{"compound": "ZnInGaO4", "space_group": "R3m", "system": "ordered structure model", "method": "PBEsol (partly with r2SCAN force constants) + 3- and 4-phonon and isotope scattering", "remark": "not checked against measurements; the real, disordered material conducts heat much less well", "mean phonon scattering rate at 300 K (1 THz) [ns⁻¹]": 8.2, "mean phonon scattering rate at 300 K (1.5 THz) [ns⁻¹]": 23, "mean phonon scattering rate at 300 K (2 THz) [ns⁻¹]": 40, "mean phonon scattering rate at 300 K (3 THz) [ns⁻¹]": 130, "mean phonon scattering rate at 300 K (4 THz) [ns⁻¹]": 190}